Calculated properties

compound & symmetry & case & method & result \\
\hline
In2AlPAs2 & P3m1 & at 1.5 GPa & HSE & calculated smallest direct gap 1.330 eV; hole mass (harmonic mean over directions) 0.205 m_e \\
Bi3SbS2Te4 & R3m & -3.6% biaxial strain in the (0001) plane, other dimensions held & HSE06+D3 & calculated smallest direct gap 1.086 eV; mean in-plane stress, positive in tension -4.184 GPa \\
PbHg2ZnTe4 (lead mercury zinc telluride) & R3m & - & GW (G₀W₀@r2SCAN) & calculated smallest direct gap 0.729 eV \\
ZrTiSnS6 (zirconium titanium tin sulfide) & R3 & +2% biaxial strain in the (0001) plane & HSE06+D3 & calculated smallest direct gap 1.700 eV; energy relative to the unstrained cell 7.770 meV/atom; mean in-plane stress, positive in tension 2.916 GPa \\